DFT results

Within transition-state theory on optB88-vdW//r2SCAN+rVV10 (no better than guessing on published processes), the initial uptake of MoCl5 after the inhibitor aniline (100 Pa; a full layer wherever it stays) on clean ruthenium (0001) versus OH-terminated amorphous SiO₂ (4.1 OH/nm²) (precursor pressure at the surface 10 Pa) (remark: r2SCAN+rVV10 missed its lab check on sticking probabilities; first steps on ideal surfaces, not a film's selectivity; one patch of a glass that a learned potential made; the slab has a lower form; this approach missed its lab check on selectivity; uptake on Ru(0001) may be too high; uptake on SiO2 may be too low) is found to have a log10[uptake rate on Ru(0001) / uptake rate on SiO₂] at 250 °C of 0.0, a log10[uptake rate on Ru(0001) / uptake rate on SiO₂] at 400 °C of 0.4 and a log10[uptake rate on Ru(0001) / uptake rate on SiO₂] at 550 °C of 1.0.